Al2MoTi3 (space group P-3m1), neutral Ti_Mo, 54 atoms per supercell, pure elements as reference
functional: r2SCAN
formation energy: 0.89 eV

CoSi4 (space group P3121), neutral V_Si (site 3 of 3), 30-atom cell, Si-rich growth conditions
functional: HSE06
remark: doubtful: it includes the strain energy of another functional's geometry
formation energy: 1.67 eV

O8Sr3Ta2 (space group R-3m), neutral V_O (2-fold site), 52 atoms per supercell, pure elements as reference
functional: r2SCAN
formation energy: 5.77 eV

ordered Sn0.5Ge0.25Si0.25 (space group Cm), neutral V_Si (site 3 of 3), 24 atoms per supercell, pure elements as reference
functional: optB88-vdW
remark: doubtful: it includes the strain energy of another functional's geometry
formation energy: 1.06 eV

Pd6TaTe (space group P4/mmm), neutral V_Pd (next to 8 Pd, 2 Ta and 2 Te), 32 atoms per supercell, pure elements as reference
functional: SevenNet-l3i5 (machine-learned potential)
formation energy: 1.06 eV

GaSi3Y3 (space group Imm2), neutral V_Si (7-fold site), 35 atoms per supercell, pure elements as reference
functional: HSE06
remark: doubtful: it includes the strain energy of another functional's geometry
formation energy: 2.43 eV

HfMoSi6Ti (space group P2), neutral Si_Ti, 36 atoms per supercell, pure elements as reference
functional: r2SCAN+SOC
remark: doubtful: it includes the strain energy of another functional's geometry
formation energy: 4.74 eV

CdCs2F6K (space group C2/m), neutral K_Cs, 30 atoms per supercell, pure elements as reference
functional: r2SCAN
formation energy: 0.41 eV

FeIrTi2 (space group P4/mmm), neutral Fe_Ti, 32 atoms per supercell, pure elements as reference
functional: PBEsol
formation energy: 1.16 eV

CaGa11Pd (space group P-1), neutral V_Ga (10-fold site), 26 atoms per supercell, pure elements as reference
functional: WC
remark: doubtful: it includes the strain energy of another functional's geometry
formation energy: 0.03 eV

Al2O9Y4 (space group P21/c), neutral V_Y (site 4 of 4), 60 atoms per supercell, pure elements as reference
functional: HSE06
formation energy: 15.18 eV

Co2La3Sn7 (space group P2/m), neutral Sn_Co, 24 atoms per supercell, pure elements as reference
functional: HSE06
remark: doubtful: it includes the strain energy of another functional's geometry
formation energy: 1.18 eV